First-principles data

Crystal, Symmetry, System, Method, Result, observed
monoclinic Rb2LaBiS4, P2/m, at 4 GPa, HSE06, lowest optical phonon at the zone centre (negative if imaginary) 40.01 cm⁻¹, -
rhombohedral Hf2Cr3Mn, R-3m, +2.4% uniaxial strain along [11-20], PBEsol, lowest optical phonon at the zone centre (negative if imaginary) 154.8 cm⁻¹, -
monoclinic LaNbO4 (lanthanum orthoniobate), P2/c, -, PBEsol, lowest optical phonon at the zone centre (negative if imaginary) 111.1 cm⁻¹; mean electronic relative permittivity 5.006; long-wavelength refractive index (mean over directions) 2.237, "LaNbO4 (C2/c): refractive index 2.2 (at 589 nm, greatest principal value)"
cubic WIr7, Fm-3m, -, HSE06, lowest optical phonon at the zone centre (negative if imaginary) 98.63 cm⁻¹, -